Calculations on a Ga atom (bonded to 4 O; to 5 O without the defect; 3.03 Å from the defect) at an O vacancy holding one H (charge +1; as H on metal; the missing O was bonded to 1 In and 3 Ga; nearest metals Ga at 1.9 Å, Ga at 1.9 Å, Ga at 2.4 Å, In at 2.7 Å and Ga at 3.2 Å) in amorphous InGaO_x (In/Ga = 1/2) with HSE06 on r2SCAN geometries (remark: such values missed their lab check; a learned potential made the glass) yield a ⁷¹Ga quadrupole coupling constant (C_Q) of -18.0 MHz.